Calculated properties

crystal & symmetry & case & theory & remark & result \\
\hline
MoC & P-6m2 & Rh on C's site & DFT-r2SCAN & not checked against measurements & solution energy (against bulk Rh and diamond) 6.38 eV \\
rhodium interstitial in amorphous La$_2$O$_3$ & - & charge +3, Fermi level at mid-gap, mean over cells' lowest sites & DFT-r2SCAN & not checked against measurements; a learned potential made the glass; the glass settled further in some cells & solution energy (against bulk Rh) 2.71 eV; solution energy (against a free Rh atom) -2.70 eV \\
MoSi2 & I4/mmm & interstitial Cl, most stable site, Cl taken from HCl with release of H2 & RPBE on rescaled r2SCAN geometries & not checked against measurements & solution energy (without zero-point energy) 8.91 eV; solution energy (with zero-point energy from r2SCAN) 8.93 eV \\
amorphous La$_2$Si$_2$O$_7$ network & - & one Ne atom, at one cell's lowest site, centred 2.68 Å from the nearest atom of the undisturbed glass, closest contact Ne to O 2.73 Å & r2SCAN on r2SCAN+rVV10 geometries & not checked against measurements; a learned potential made the glass & solution energy (from the free gas, negative if bound) 0.01 eV \\
MoN & Pnma, orthorhombic & point defect Pd$_\text{Mo}$, rich limits set by the pure elements or spontaneous vacancies, ignoring other compounds & RPBE on r2SCAN geometries & not checked against measurements; the perfect host can distort, which makes this less sure & solution energy (Mo-rich, Pd from bulk Pd) 2.73 eV; solution energy (N-rich, Pd from bulk Pd) 2.29 eV \\
PtAl2 & Fm-3m & Ga on Pt's site, rich limits set by the pure elements or spontaneous vacancies, ignoring other compounds & DFT-r2SCAN & not checked against measurements & solution energy (Pt-rich, Ga from bulk Ga) 2.29 eV; solution energy (Al-rich, Ga from bulk Ga) -0.61 eV \\
Ti$_2$N & P4$_2$/mnm, tetragonal & point defect Zn$_\text{N}$ & optB86b-vdW on r2SCAN geometries & not checked against measurements & solution energy (against bulk Zn and N2) 7.49 eV \\
titanium interstitial in amorphous SiO$_2$ & - & charge 0, mean over cells' lowest sites & DD-PBE0 on r2SCAN geometries & not checked against measurements; a learned potential made the glass; this method may prefer other sites & solution energy (against a free Ti atom) -2.51 eV \\
ZrSi$_2$ & Cmcm, orthorhombic & point defect Nb$_\text{Zr}$ & optB86b-vdW on r2SCAN geometries & not checked against measurements & solution energy (against bulk Nb and bulk Zr) 1.01 eV \\
Ta2C & P-3m1 & Sc on Ta's site, rich limits set by the pure elements or spontaneous vacancies, ignoring other compounds & optB86b-vdW on r2SCAN geometries & not checked against measurements & solution energy (Ta-rich, Sc from bulk Sc) 0.46 eV; solution energy (C-rich, Sc from bulk Sc) -0.54 eV \\
TiSi$_2$ & Cmcm, orthorhombic & I trapped at a vacancy of Ti, I next to 10 Si and 3 Ti, one Si atom moved from its own site to a site of Ti, including the vacancy's formation, I taken from I2 gas, removed Ti referred to the pure element & r2SCAN+rVV10 on rescaled r2SCAN geometries & not checked against measurements & solution energy (without zero-point energy) 8.28 eV; solution energy (with zero-point energy from r2SCAN) 8.31 eV \\
TiC & Fm-3m, cubic & point defect In$_\text{C}$, rich limits set by the pure elements or spontaneous vacancies, ignoring other compounds & DFT-r2SCAN & not checked against measurements & solution energy (Ti-rich, In from bulk In) 5.54 eV; solution energy (C-rich, In from bulk In) 6.34 eV \\